{"compound": "low-density a-InGaZnO4 (ρ = 5.24 g/cm³)", "system": "O atom (bonded to 2 In and 1 Ga; 2.75 Å from the defect) at interstitial H (charge +1; as a hydroxyl; nearest metals Ga at 2.5 Å, Ga at 2.6 Å, Zn at 2.6 Å, In at 2.7 Å and Ga at 2.9 Å)", "method": "DFT (r2SCAN)", "remark": "such values missed their lab check; a learned potential made the glass", "nuclear quadrupole coupling constant C_Q of ¹⁷O [MHz]": 6.23, "η_Q": 0.24}
{"compound": "Rh(Me-amd)(CO)2 adsorbed on Rh(111) precovered with 23.5 B per nm²", "system": "1.57 nm² cell, Me-amd: N,N'-dimethylacetamidinate", "method": "optB88-vdW//rev-vdW-DF2", "remark": "the same calculation in rev-vdW-DF2 missed its lab check on clean surfaces; the surface itself rearranges; an adsorbed state may be short-lived; the layer has a lower arrangement that the search missed; the search may have missed a lower arrangement of the layer", "adsorption energy ΔE_ads (exothermic negative) [eV]": -2.68}
{"compound": "Mo3Si", "space_group": "Pm-3n", "system": "Cl on Si's site", "method": "RPBE + defect scattering theory", "remark": "not checked against measurements", "residual resistivity per atomic percent in the dilute limit [μΩ cm per at.%]": 7.50}
{"compound": "AlN(10-10), with one NH2 on each top Al and one H on each top N", "system": "Al atom (in C2H7AlN; bonded to N and C, and to 2 N of the surface) of the adsorbed product of the step N-AlEt2* + NH3 → N-AlEt(NH2)* + C2H6 (earlier: AlEt3 monomer binds at N-H and loses Et as C2H6), coverage 1.08 per nm²", "method": "r2SCAN ΔSCF on r2SCAN+rVV10 geometries", "remark": "not checked against measurements; the product may have lower forms", "binding-energy shift of the Al 2p3/2 photoelectron peak relative to the Al site with 3 Al–C bonds in the gas-phase AlEt3 precursor [eV]": -1.66, "initial-state part of the Al 2p3/2 shift (relative to Al bonded to 3 C in gaseous AlEt3) [eV]": -0.44, "final-state (screening) part of the Al 2p3/2 shift (relative to Al bonded to 3 C in gaseous AlEt3) [eV]": -1.22}
{"compound": "F⁻-induced Si–H bond scission in the SiGe model cluster Si(GeH3)2(OH)–H in water", "system": "3 added explicit waters, c(etchant) = 1 mol/L, along the associative path", "method": "r2SCAN-D4/SMD//B3LYP-D4", "remark": "this method missed its lab check; rough, as its top isn't a saddle", "overall free-energy barrier ΔG‡ (25 °C, largest climb from the reactants or any earlier minimum) [kJ/mol]": 78.5, "log10 k (Eyring, per bond, k in s⁻¹, 25 °C, 1 M etchant)": -1.0}
{"compound": "W(110) slab with a CH3C adsorbate layer", "system": "1.14 nm² surface supercell", "method": "rev-vdW-DF2", "remark": "the surface itself rearranges; at best metastable in rev-vdW-DF2; a forced packing, past saturation", "work function at an adsorbate density of 12.3 nm⁻² [eV]": 3.38, "adsorbate Bader charge, averaged over the adlayer, at 12.3 adsorbates/nm² [e]": -0.75}
{"compound": "2H-WS2", "space_group": "P6_3/mmc, #194", "system": "C_S defect, 2H polytype, at the measured lattice, charge 0, atom: W with 1 C at 2.02 Å and 5 S at 2.41 to 2.44 Å, 2.0 Å from the defect", "method": "r2SCAN ΔSCF", "remark": "such values missed their lab check, which had only other elements", "change in tungsten 4f binding energy from its perfect-crystal value [eV]": -0.20, "initial-state component of the tungsten 4f XPS chemical shift, referenced to the defect-free host [eV]": -0.22, "core-hole screening component of the tungsten 4f XPS chemical shift vs. the defect-free crystal [eV]": 0.02}
{"compound": "surface reaction ZnCl(ads) + H(ads) → Zn(ads) + HCl(ads) on Co(0001)", "method": "optB88-vdW//rev-vdW-DF2", "remark": "this method puts whole depositions too far uphill", "ΔE_rxn (species adsorbed separately) [eV]": 1.50}
{"compound": "defect-free O site near the all-amorphous interface of HfO2 on InGaZn4O7", "system": "1.8 Å into the amorphous HfO2 from interface 2, total charge +1, reaction: O-H → H on another O, sought towards the channel's middle", "method": "DFT (r2SCAN)", "remark": "one path at one site in one model; not checked against measurements", "forward energy barrier [eV]": 0.80, "backward barrier [eV]": 0.18, "reaction energy, ΔE [eV]": 0.62}
{"compound": "SiHCl2 + H2 abstraction channel of the gas-phase H + SiH2Cl2 reaction", "method": "transition-state theory with Eckart tunneling on CCSD(T)//ωB97X-D3(BJ)", "remark": "this method's rates of abstraction were about tenfold off measurements", "log₁₀ of the rate coefficient in cm³ molecule⁻¹ s⁻¹ at 100 °C in the high-pressure limit": -12.6, "log₁₀ of the rate coefficient in cm³ molecule⁻¹ s⁻¹ at 200 °C in the high-pressure limit": -12.1, "log₁₀ of the rate coefficient in cm³ molecule⁻¹ s⁻¹ at 300 °C in the high-pressure limit": -11.7, "log₁₀ of the rate coefficient in cm³ molecule⁻¹ s⁻¹ at 400 °C in the high-pressure limit": -11.4}
{"compound": "clean monoclinic HfO2(-111) surface", "system": "one impact of a neutral 25 eV Ar atom, incident along the normal, aimed at a point 0.1 Å from the middle of the widest gap between the top atoms, on a line that passes 0.30 Å from O 2.0 Å below the top and 1.78 Å from Hf 1.5 Å below the top, slab at 0 K, depths below the host's highest atom, negative above it", "method": "r2SCAN molecular dynamics", "remark": "one trajectory, not a mean", "E_kin of the projectile at 35.3 fs [eV]": 4.63, "E_kin of the projectile at 55.5 fs [eV]": 3.36, "E_kin of the projectile at 68 fs [eV]": 5.52, "E_kin of the projectile at 80.2 fs [eV]": 6.59, "E_kin of the projectile at 102.2 fs [eV]": 7.58, "E_kin of the projectile at 113 fs [eV]": 7.61}
{"compound": "MgO", "system": "Au_Mg defect, charge state +1, 2 unpaired electrons, free-carrier scattering neglected", "method": "r2SCAN + T-matrix and Boltzmann transport", "remark": "this method missed its lab check on dopants that give free carriers; the defect's scattering is probably a little low; leaves out scattering by the defect's spin or reorientation", "critical defect density n_c for a 10% loss of lattice thermal conductivity (LTC) at room temperature [per cm³]": 1.7e+19, "critical defect density n_c for a 50% loss of lattice thermal conductivity (LTC) at room temperature [per cm³]": 2.8e+20}
{"compound": "a single F adatom on monolayer MoS2", "method": "transition-state theory on rev-vdW-DF2", "remark": "the same calculation in r2SCAN+rVV10 missed its lab check on barriers; the prefactor is assumed, and may be tenfold off", "single-path hopping rate in the most favourable direction at 25 °C [s⁻¹]": 54000, "single-path hopping rate in the most favourable direction at 100 °C [s⁻¹]": 2.8e+06, "single-path hopping rate in the most favourable direction at 250 °C [s⁻¹]": 2.8e+08, "single-path hopping rate in the most favourable direction at 400 °C [s⁻¹]": 3.8e+09}
{"compound": "monoclinic Hf0.5Zr0.5O2, space group P21/c, doped with cobalt (6.25% of cation sites) and containing 3.12% compensating oxygen vacancies", "system": "stress-free, Hf15Zr15Co2O62 SQS supercell, one configuration", "method": "r2SCAN+rVV10", "mean static dielectric constant at fixed strain": 17.9, "lowest principal low-frequency permittivity at constant strain, electronic plus ionic": 15.1, "intermediate principal static dielectric constant (strain-clamped)": 18.9, "maximum principal value of the clamped static dielectric tensor (constant strain)": 19.8}
{"compound": "Si", "system": "As_Si defect, energetically preferred configuration in each charge state", "method": "hybrid DFT (HSE06)", "variation in defect formation energy with Fermi level at the top of the valence band, charge state +1, isotropic volume change of -1.5% [meV]": 22, "variation in defect formation energy with Fermi level at the top of the valence band, charge state +1, isotropic volume change of +1.5% [meV]": -21, "formation enthalpy change of the defect in charge state +1 with -2% equibiaxial strain in the (001) plane, Fermi energy at the valence-band edge [meV]": 130, "formation enthalpy change of the defect in charge state +1 with +2% equibiaxial strain in the (001) plane, Fermi energy at the valence-band edge [meV]": 131, "change in defect formation energy at -1% strain under uniaxial stress along [110], charge state +1, Fermi level at the VBM [meV]": 82, "change in defect formation energy at +1% strain under uniaxial stress along [110], charge state +1, Fermi level at the VBM [meV]": 31}
{"compound": "reaction Ru(tmm)(CO)3* + O* → Ru(CO)3* + CH2C(CH2)CH2O* on Ru(0001) precovered with 5.0 O per nm²", "system": "1.59 nm² cell, tmm: trimethylenemethane", "method": "RPBE//rev-vdW-DF2", "remark": "the barrier may be too low, as DFT didn't follow the whole path; DFT didn't follow the whole path; the saddle is mainly another motion than the bond's breaking", "activation energy relative to the separately adsorbed reactants [eV]": 1.66}
{"compound": "the gas-phase dissociative ionization e⁻ + nPrCOOH → CH3CH2CH2CO + OH⁺ + 2 e⁻", "system": "parent molecule: butyric acid", "method": "r2SCAN-D4//ωB97X-D3(BJ)", "thermodynamic threshold (T = 0 K) [eV]": 17.51}
{"compound": "ZnS", "space_group": "F-43m, #216", "system": "intrinsic stacking fault (ISF) on (111)", "method": "DFT (r2SCAN)", "remark": "this method missed its lab check", "fault energy per unit area [mJ/m²]": 12.4, "unrelaxed fault energy [mJ/m²]": 12.8}
{"compound": "Si dangling bond (backed by two Si and one O) near the interface of SiO2 on Si(001) (model 3)", "system": "in the silicon, 0.8 Å away from interface 2", "method": "hybrid DFT (HSE06)", "remark": "one site in one model", "net magnetic moment (spin only) in charge state +1 [μB]": 0.00, "Si–O bond length, the shortest bond of the Si atom, in charge state +1 [angstrom]": 1.591, "IAO charge on the silicon atom (q = +1) [e]": 0.89}
{"compound": "Cu", "space_group": "Fm-3m", "system": "free-standing 1.07 nm thick (100) film, 6 atomic layers, 300 K, current along [011]", "method": "RPBE on rescaled r2SCAN geometries", "remark": "not checked against measurements", "Sharvin conductance per unit width [G₀/nm]": 15.6, "ballistic conductance per unit cross-sectional area [×10¹⁵ S/m²]": 1.10, "(G_bal/A)/(G_bal/A)_bulk": 0.981, "conductivity normalised by its bulk value at the same constant τ": 0.870}
{"compound": "magnesium- and tungsten-codoped wurtzite GaN, with 25% and 8.33% of cation sites occupied, respectively", "system": "stress-free, Ga32Mg12W4N48 SQS supercell, one configuration", "method": "DFT (LDA)", "remark": "not checked against measurements", "cell length a [angstrom]": 3.226, "lattice parameter c [angstrom]": 5.177}
{"compound": "P21/c ZrO2 with 6.25% of the cations replaced by Y and 6.25% by Ta", "system": "lattice-matched to the polar phase's (001) plane under +2% biaxial strain, own minimum-energy orientation, cation disorder from a single Zr28Y2Ta2O64 SQS", "method": "r2SCAN+rVV10", "V/N_cation [Å³]": 35.38, "σ_∥ (mean in-plane stress, tensile positive) [GPa]": 0.0}
{"compound": "the aqueous cleavage of the Si-N bond of Si(OH)3-NHSi(OH)3 (a cluster model of silicon nitride) by HF", "system": "3 further explicit waters, etchant at 1 mol/L, associative path", "method": "ωB97M-V/SMD//B3LYP-D4", "remark": "this method missed its lab check", "ΔG(separated reactants → reactant complex) at 25 °C [kJ/mol]": 21.3, "G_rel of the 1st TS (forming Si–F bond, 25 °C, zero at separated reactants) [kJ/mol]": 42.0, "ΔG(separated reactants → intermediate adduct) at 25 °C [kJ/mol]": -16.5, "free energy of the second transition state (Si–N bond breaking) relative to the isolated reactants at 25 °C [kJ/mol]": -9.6, "Gibbs free energy change from the separated reactants to the product complex at 25 °C [kJ/mol]": -41.6}
{"compound": "gaseous OsCl", "system": "name: osmium monochloride", "method": "CCSD(T)//ωB97X-D3(BJ)", "remark": "not checked against measurements", "anion VDE [eV]": 2.36}
{"compound": "dissociation of an isolated H2NCH2CH2NH2 molecule into NH2CHCH2NH2 and H⁻ upon capture of a free electron", "system": "parent molecule: ethylenediamine", "method": "B2GP-PLYP-D3(BJ)//ωB97X-D3(BJ)", "remark": "not checked against measurements", "thermodynamic threshold (T = 0 K) [eV]": 3.23}
{"compound": "Hf(NEtMe)4 adsorbed on bare CoSi2(111), ending in a Si-Co-Si trilayer", "system": "coverage 0.91 per nm², intact", "method": "r2SCAN+rVV10", "remark": "not checked against measurements", "adsorbate binding energy E_b (more negative = stronger binding) [eV]": -3.65}
{"compound": "parallel-stacked 4-layer WSe2 with an AbA BcB AbA BcB sequence", "system": "bottom-up stacking notation, uppercase anions", "method": "HSE06 on r2SCAN+rVV10 geometries", "remark": "not checked against measurements", "contribution of layer 1 from the bottom to the conduction band minimum [%]": 15, "contribution of layer 2 from the bottom to the conduction band minimum [%]": 31, "contribution of layer 3 from the bottom to the conduction band minimum [%]": 40, "contribution of layer 4 from the bottom to the conduction band minimum [%]": 14}
{"compound": "α-cristobalite SiO2(101) with 4.9 preadsorbed F and 4.9 subsequently adsorbed HF per square nanometer", "system": "surface unit cell of 1.63 nm²", "method": "r2SCAN+rVV10", "remark": "a rebuilt layer, which a real surface needn't reach; from a provisional projection", "average ICOHP of the intact O–Si back bonds before surface modification (lifted surface O bonded to 1 added H) [eV]": -9.11, "average ICOHP of the intact O–Si back bonds after modification for a lifted surface O atom bonded to 1 added H [eV]": -9.00}
{"compound": "bare GaAs(110) surface", "system": "reaction AsH3(g) → AsH2* + H* (dissociative adsorption; AsH2 goes to the Ga atom and H to the As atom) at two top atoms that surface each other across a trough (bare Ga and bare As), surface cell area 1.35 nm²", "method": "HSE06-D3(BJ)//r2SCAN+rVV10", "remark": "r2SCAN+rVV10 missed its lab check on barriers", "forward reaction barrier from the adsorbed state [eV]": 0.46, "ΔE_TS with reactants at infinite separation as reference [eV]": -0.38, "reverse activation barrier E_a(rev) [eV]": 0.24}
{"compound": "V_O in a-Ga-Zn-O (Ga:Zn = 5:1)", "system": "32 electron-trapping sites sampled, Fermi level at the CBM", "method": "DD-PBE0", "remark": "a learned potential made the glass; not checked against measurements", "fraction of sites with stable charge state 0 [%]": 100}
{"compound": "thermally activated ALD of Ir on the (111) face of iridium by dosing bis(ethene)(cyclopentadienyl)iridium and then O2", "system": "doses: 10 Pa for 2 s then 100 Pa for 10 s, with 5 s purges", "method": "a mean-field microkinetic model on optB88-vdW//rev-vdW-DF2 (worse than guessing on published processes)", "remark": "this model missed its lab check; the model has no sink for the precursor's carbon, so any that stays limits growth; no growth of Ir, with solid C favoured; that may be false, as this functional puts deposition too far uphill", "net growth per cycle of iridium at a deposition temperature of 200 °C [atoms/nm²]": 0.00}
{"compound": "oxygen interstitial impurity at the Σ75 asymmetric boundary in bcc molybdenum ((3 -4 0)/(2 -11 10), 52.2° misorientation)", "system": "site 2 of 142, sorted from most to least stable with an ML potential, 0.67 solute atoms nm⁻²", "method": "LAK + Landauer transport", "remark": "the same calculation in r2SCAN missed its lab check on pure metals' clean boundaries", "segregation-induced change in GB specific resistance [fΩ m²]": 0.016, "Sharvin-corrected specific resistance [fΩ m²]": 1.02, "mean electron reflection probability for incidence from the (3 -4 0) grain [%]": 53.9, "mean electron reflection probability for incidence from the (2 -11 10) grain [%]": 53.2, "areal Landauer conductance [×10¹⁵ S/m²]": 0.5277}